DFT results

At the r²SCAN+rVV10 level, CsMnBr3 in P63/mmc, No. 194 shows a density of 4.50 g/cm^3, an energy relative to competing phases of -41 meV/atom and a cohesive energy of the solid of 3.36 eV/atom. Measurements on CsMnBr3 (P63/mmc) find a density of 4.33 g/cm³ (CsNiCl3 type, X-ray density).

According to r2SCAN meta-GGA, Sc2AgAl3 in P-6m2, No. 187 has a density of 4.18 g/cm^3, an energy relative to competing phases of 40 meV/atom, a cohesive energy of the solid of 4.05 eV/atom and a DOS at E_F of 0.59 per eV per atom.